Simulation summary

compound; system; functional; remark; result
gaseous ZrF4(thf); name: tetrafluoro(tetrahydrofuran)zirconium; ωB97M-V//ωB97X-D3(BJ); the ion is at best metastable; "contribution of zirconium 4d atomic orbitals to the molecular orbital holding the excess electron in the relaxed anion 61 %; contribution of zirconium 5s atomic orbitals to the molecular orbital holding the excess electron in the relaxed anion 25 %; contribution of fluorine 2p atomic orbitals to the molecular orbital holding the excess electron in the relaxed anion 6 %; contribution from outside the free atoms' occupied shells to the extra electron's orbital in the optimised anion 6 %; RMS radius of the excess-electron orbital in the relaxed anion 1.8 angstrom"
gaseous ZrF2(NMe2); name: (dimethylamido)difluorozirconium; ωB97M-V//ωB97X-D3(BJ); -; "contribution of zirconium 4d atomic orbitals to the molecular orbital holding the excess electron in the relaxed anion 47 %; contribution of zirconium 5s atomic orbitals to the molecular orbital holding the excess electron in the relaxed anion 47 %; contribution from outside the free atoms' occupied shells to the extra electron's orbital in the optimised anion 5 %; RMS radius of the excess-electron orbital in the relaxed anion 2.3 angstrom"
gaseous ZrCl3(OSiH3); name: trichloro(siloxo)zirconium; ωB97M-V//ωB97X-D3(BJ); -; "contribution of zirconium 4d atomic orbitals to the molecular orbital holding the excess electron in the relaxed anion 69 %; contribution of zirconium 5s atomic orbitals to the molecular orbital holding the excess electron in the relaxed anion 12 %; contribution of chlorine 3p atomic orbitals to the molecular orbital holding the excess electron in the relaxed anion 10 %; contribution from outside the free atoms' occupied shells to the extra electron's orbital in the optimised anion 7 %; RMS radius of the excess-electron orbital in the relaxed anion 1.7 angstrom"
gaseous Zr(OiPr); name: isopropoxozirconium; ωB97M-V//ωB97X-D3(BJ); -; "contribution of zirconium 4d atomic orbitals to the molecular orbital holding the excess electron in the relaxed anion 96 %; contribution from outside the free atoms' occupied shells to the extra electron's orbital in the optimised anion 4 %; RMS radius of the excess-electron orbital in the relaxed anion 1.6 angstrom"
gaseous ZrCl3(OSiMe3); name: trichloro(trimethylsiloxo)zirconium; ωB97M-V//ωB97X-D3(BJ); -; "contribution of zirconium 4d atomic orbitals to the molecular orbital holding the excess electron in the relaxed anion 69 %; contribution of zirconium 5s atomic orbitals to the molecular orbital holding the excess electron in the relaxed anion 12 %; contribution of chlorine 3p atomic orbitals to the molecular orbital holding the excess electron in the relaxed anion 10 %; contribution from outside the free atoms' occupied shells to the extra electron's orbital in the optimised anion 7 %; RMS radius of the excess-electron orbital in the relaxed anion 1.7 angstrom"
gaseous ZrMeF3; name: trifluoro(methyl)zirconium; ωB97M-V//ωB97X-D3(BJ); -; "contribution of zirconium 4d atomic orbitals to the molecular orbital holding the excess electron in the relaxed anion 63 %; contribution of zirconium 5s atomic orbitals to the molecular orbital holding the excess electron in the relaxed anion 26 %; contribution of fluorine 2p atomic orbitals to the molecular orbital holding the excess electron in the relaxed anion 4 %; contribution from outside the free atoms' occupied shells to the extra electron's orbital in the optimised anion 5 %; RMS radius of the excess-electron orbital in the relaxed anion 1.8 angstrom"
gaseous Zr(NMe2)4; name: tetrakis(dimethylamido)zirconium (TDMAZ); ωB97M-V//ωB97X-D3(BJ); the ion is at best metastable; "contribution of zirconium 4d atomic orbitals to the molecular orbital holding the excess electron in the relaxed anion 84 %; contribution of zirconium 5s atomic orbitals to the molecular orbital holding the excess electron in the relaxed anion 7 %; RMS radius of the excess-electron orbital in the relaxed anion 1.8 angstrom"
gaseous Zr(OiPr)3; name: triisopropoxozirconium; ωB97M-V//ωB97X-D3(BJ); -; "contribution of zirconium 4d atomic orbitals to the molecular orbital holding the excess electron in the relaxed anion 49 %; contribution of zirconium 5s atomic orbitals to the molecular orbital holding the excess electron in the relaxed anion 43 %; contribution from outside the free atoms' occupied shells to the extra electron's orbital in the optimised anion 5 %; RMS radius of the excess-electron orbital in the relaxed anion 2.4 angstrom"